First-principles data

Formula	Space group	Theory	Density of states within about 0.2 eV of the Fermi level [states/eV per atom]
zinc-blende Sn0.5Ge0.5	-	PBE+SOC	0.059
Mo2TiN3	No. 187	r²SCAN	0.341